Calculations on Sr2HfSnO6 [#225] (pressurized to 6 GPa) with DFT (LDA) yield an atomic volume of 13 A^3/atom.